Calculated properties

| Formula | Symmetry | Case | Theory | Remark | Formation energy [eV] |
|---|---|---|---|---|---|
| La3P2S | P-3m1 | neutral P vacancy, 54-atom cell, from the pure elements | HSE06 | doubtful: it includes the strain energy of another functional's geometry | 4.07 |
| Ga8TeSe5S2 | P3m1 | neutral Se monovacancy (site 5 of 5), 48-atom supercell, elemental reference states | PET-OMAD-S+D3(BJ) (machine-learned potential) | - | 2.73 |
| Ti2MoCu | Fm-3m | neutral Mo-on-Ti antisite, 32-atom cell, from the pure elements | PET-OMAD-S (machine-learned potential) | - | 0.65 |
| RuAgBi2O6 | R3 | neutral Cu interstitial defect, 30-atom supercell, elemental reference states | r2SCAN+rVV10 | - | 0.95 |
| Sc5Si2As | Fmmm | neutral As monovacancy, 32-atom supercell, elemental reference states | PBEsol | doubtful: it relaxed to a cell whose proportions differ from the given one's by over 8% | 4.54 |
| Si7C4Ge3 | P1 | neutral C monovacancy (site 2 of 4), 28-atom supercell, elemental reference states | HSE06 | doubtful: it includes the strain energy of another functional's geometry | 1.30 |
| Ag6ZnSn2 | Immm | neutral Zn-on-Ag antisite defect (11-fold site), 27-atom supercell, elemental reference states | PET-OMat-S (machine-learned potential) | - | 0.06 |
| RuCoCu2Al6 | P3m1 | neutral Al monovacancy (site 4 of 6), 40-atom supercell, elemental reference states | r2SCAN+SOC | - | 3.11 |
| Mg3Cd3S4Te2 | Pm | neutral S monovacancy (next to 3 Cd and 1 Mg), 24-atom supercell, elemental reference states | AM05 | doubtful: it includes the strain energy of another functional's geometry | 2.74 |
| RhAgTe4 | P2/m | neutral Te monovacancy (4-fold site), 24-atom supercell, elemental reference states | LDA | doubtful: it includes the strain energy of another functional's geometry | 2.27 |
| Mg2YSi2 | P4/mmm | neutral Y monovacancy, 30-atom supercell, elemental reference states | PET-MAD-S 1.6 (machine-learned potential) | - | 3.71 |
| Lu2O2S (lutetium oxysulfide) | P-3m1 | neutral O monovacancy, 30-atom supercell, elemental reference states | r2SCAN | - | 6.78 |
| ZrTi3Se8 | - | neutral Se monovacancy (next to 2 Ti and 1 Zr) in a sheet, 36-atom supercell, elemental reference states | PBEsol | - | 1.97 |
| BaAu12 | C2/m | neutral Au vacancy (site 4 of 6), 26-atom cell, Au-rich | PET-OMAD-S (machine-learned potential) | - | 0.24 |
| Pt6AgIn | P4/mmm | neutral Pt-on-In antisite defect, 32-atom supercell, elemental reference states | r2SCAN+SOC | - | 1.50 |
| Hf2Pt9Sb | P4/mmm | neutral Pt monovacancy (site 1 of 4), 24-atom supercell, elemental reference states | LDA | doubtful: it includes the strain energy of another functional's geometry | 1.00 |